As measured, Al (Fm-3m) has a density of 2707 kg/m³ (293 K, 99.5% pure). When Al in P6/mmm, No. 191 is calculated with r2SCAN meta-GGA, the D_calc is 2.717 g/cm^3, the nearest-neighbor distance averaged over all atoms is 2.671 Å, the unit-cell parameter a is 4.562 Å, the c lattice constant is 2.745 Å and the average distance from the Al site to the atoms in its nearest-neighbour shell is 2.876 Å.
We ran r2SCAN+D3(BJ) on Hg3As2I2 in P-1, No. 2 and found that its D_calc is 7.633 g/cm^3, its nearest-neighbor distance averaged over all atoms is 2.671 Å, its unit-cell parameter a is 3.993 Å, its unit-cell edge length b is 6.747 Å, its c lattice constant is 8.639 Å and its mean As-site bond distance (CN = 5) is 2.794 Å.
We ran r2SCAN meta-GGA on Mg4AuAl in I422, No. 97 and found that its D_calc is 4.400 g/cm^3, its nearest-neighbor distance averaged over all atoms is 2.792 Å and its mean Au-site bond distance (CN = 10) is 2.819 Å.
We ran r2SCAN meta-GGA on Ag2InGaF6 in C2/m and found that its D_calc is 6.204 g/cm^3, its unit-cell parameter a is 7.667 Å, its unit-cell edge length b is 7.479 Å and its lattice parameter β (conventional cell) is 115.3 °.
We ran r2SCAN meta-GGA on La3AlS in Pm-3m, No. 221 and found that its D_calc is 4.783 g/cm^3, its nearest-neighbor distance averaged over all atoms is 2.971 Å, its unit-cell parameter a is 5.487 Å and its mean Al-site bond distance (CN = 12) is 3.880 Å.
Measurements on CdCl2 (rhombohedral, R-3m) find a density of 4.08 g/cm³ (298 K). When CdCl2 in P-3m1 is calculated with r2SCAN+D3(BJ), the D_calc is 4.113 g/cm^3, the nearest-neighbor distance averaged over all atoms is 2.642 Å, the unit-cell parameter a is 3.838 Å and the mean Cd-site bond distance (CN = 6) is 2.642 Å.
We ran r2SCAN meta-GGA on ZrVAg in P4/nmm, No. 129 and found that its D_calc is 7.769 g/cm^3, its nearest-neighbor distance averaged over all atoms is 2.757 Å, its unit-cell parameter a is 3.094 Å, its c lattice constant is 11.16 Å and its mean V-site bond distance (CN = 14) is 2.938 Å.
When SrSc2In3 in P4/mmm is calculated with r2SCAN meta-GGA, the D_calc is 5.643 g/cm^3, the nearest-neighbor distance averaged over all atoms is 3.157 Å, the unit-cell parameter a is 3.686 Å, the c lattice constant is 11.31 Å and the mean Sr-site bond distance (CN = 14) is 3.609 Å.
When LiZnP in P4/nmm is calculated with r2SCAN meta-GGA, the D_calc is 3.593 g/cm^3, the nearest-neighbor distance averaged over all atoms is 2.485 Å, the unit-cell parameter a is 3.897 Å, the c lattice constant is 6.286 Å and the mean Li-site bond distance (CN = 13) is 3.000 Å.
When In5Al2P4As3 in R3m is calculated with r2SCAN meta-GGA, the D_calc is 4.583 g/cm^3, the nearest-neighbor distance averaged over all atoms is 2.505 Å, the unit-cell parameter a is 4.147 Å, the c lattice constant is 71.27 Å and the mean In-site bond distance (CN = 4) is 2.571 Å.
We ran r2SCAN meta-GGA on VMo2AlN4 in P3m1, No. 156 and found that its D_calc is 6.014 g/cm^3, its nearest-neighbor distance averaged over all atoms is 1.894 Å, its unit-cell parameter a is 3.130 Å, its c lattice constant is 10.60 Å and its mean V-site bond distance (CN = 4) is 1.875 Å.
As measured, CdIn2O4 (spinel, Fd-3m) has a density of 6.92 g/cm³ (powder). When CdIn2O4 in P-42m, No. 111 is calculated with r2SCAN meta-GGA, the D_calc is 5.524 g/cm^3, the nearest-neighbor distance averaged over all atoms is 2.080 Å, the unit-cell parameter a is 4.863 Å, the c lattice constant is 5.162 Å and the mean In-site bond distance (CN = 4) is 2.062 Å.
When Sn3GeS6Se2 in P3m1 is calculated with r2SCAN+rVV10, the D_calc is 4.659 g/cm^3, the nearest-neighbor distance averaged over all atoms is 2.563 Å, the unit-cell parameter a is 3.644 Å, the c lattice constant is 24.15 Å and the mean Ge-site bond distance (CN = 6) is 2.528 Å.
We ran GGA-PBEsol on AlCo3Pt2 in P2/m, No. 10 and found that its D_calc is 13.18 g/cm^3, its nearest-neighbor distance averaged over all atoms is 2.517 Å, its unit-cell parameter a is 4.462 Å, its unit-cell edge length b is 2.657 Å, its c lattice constant is 6.314 Å and its lattice parameter β (conventional cell) is 90.45 °.
When TaPtAl in F-43m, No. 216 (-1.2% uniaxial strain parallel to [110]) is calculated with r2SCAN meta-GGA, the D_calc is 12.24 g/cm^3, the nearest-neighbor distance averaged over all atoms is 2.602 Å, the shortest Ta–neighbor distance in the first coordination shell is 2.603 Å, the longest Ta bond length in the first coordination shell is 2.616 Å and the mean transverse normal strain is 0.359 %.
When ZrBiSe in Immm is calculated with r2SCAN meta-GGA, the D_calc is 8.369 g/cm^3, the nearest-neighbor distance averaged over all atoms is 2.776 Å, the unit-cell parameter a is 3.859 Å, the unit-cell edge length b is 5.874 Å, the c lattice constant is 13.28 Å and the mean Bi-site bond distance (CN = 6) is 3.049 Å.
When FrCsAg2Te2 in P-3m1, No. 164 is calculated with HSE06 hybrid DFT, the D_calc is 5.885 g/cm^3, the nearest-neighbor distance averaged over all atoms is 3.204 Å, the unit-cell parameter a is 4.861 Å, the c lattice constant is 11.40 Å and the mean Cs-site bond distance (CN = 12) is 3.971 Å.
When W3As4 in I4/mmm, No. 139 is calculated with GGA-PBEsol, the D_calc is 12.81 g/cm^3, the nearest-neighbor distance averaged over all atoms is 2.612 Å, the unit-cell parameter a is 3.266 Å, the c lattice constant is 20.68 Å and the average distance from the As site to the atoms in its nearest-neighbour shell is 2.881 Å.
We ran r2SCAN meta-GGA on TaTi3CN in Imm2, No. 44 and found that its D_calc is 7.350 g/cm^3, its nearest-neighbor distance averaged over all atoms is 2.072 Å, its unit-cell parameter a is 4.175 Å, its unit-cell edge length b is 4.260 Å, its c lattice constant is 8.905 Å and its mean Ti-site bond distance (CN = 3) is 2.096 Å.
When AuTlSe2 in C2, No. 5 is calculated with GGA-PBEsol, the D_calc is 8.555 g/cm^3, the nearest-neighbor distance averaged over all atoms is 2.514 Å, the unit-cell parameter a is 6.108 Å, the unit-cell edge length b is 6.143 Å, the lattice parameter β (conventional cell) is 91.65 ° and the mean Tl-site bond distance (CN = 4) is 2.727 Å.
When Y2Cu3In in Cm is calculated with r2SCAN meta-GGA, the D_calc is 6.865 g/cm^3, the nearest-neighbor distance averaged over all atoms is 2.647 Å, the unit-cell parameter a is 9.746 Å, the unit-cell edge length b is 4.379 Å, the c lattice constant is 6.976 Å and the lattice parameter β (conventional cell) is 128.3 °.
We ran r2SCAN meta-GGA on CaIrAu in Imma and found that its D_calc is 12.34 g/cm^3, its nearest-neighbor distance averaged over all atoms is 2.839 Å, its unit-cell parameter a is 5.314 Å, its unit-cell edge length b is 5.613 Å, its c lattice constant is 7.747 Å and its mean Au-site bond distance (CN = 12) is 2.974 Å.
We ran r2SCAN meta-GGA on Nb3VW2 in P3m1, No. 156 and found that its D_calc is 11.76 g/cm^3, its nearest-neighbor distance averaged over all atoms is 2.742 Å, its unit-cell parameter a is 4.525 Å, its c lattice constant is 5.555 Å, its mean V–neighbor distance (14 nearest neighbors) is 2.948 Å and its mean Nb–neighbor distance (14 nearest neighbors) is 2.960 Å.
We ran r2SCAN meta-GGA on ZnAlInO4 in Imma, No. 74 and found that its D_calc is 5.816 g/cm^3, its nearest-neighbor distance averaged over all atoms is 1.970 Å, its unit-cell parameter a is 5.903 Å, its unit-cell edge length b is 6.120 Å, its c lattice constant is 8.571 Å and its mean Al–neighbor distance (6 nearest neighbors) is 1.956 Å.